DFT results

[TPSS] ScAl3Ir4 (space group Im-3m) (remark: doubtful: it includes the strain energy of another functional's geometry): excess enthalpy over a mechanical mixture of Pm-3m ScIr and Pm-3m AlIr = 5.159 meV/atom
[PET-OMAD-S (machine-learned potential)] ScAlIr2 (space group P4/mmm) (remark: doubtful: the cell and its end members may not have kept one structure): excess enthalpy over a mechanical mixture of Pm-3m ScIr and Pm-3m AlIr = -5.691 meV/atom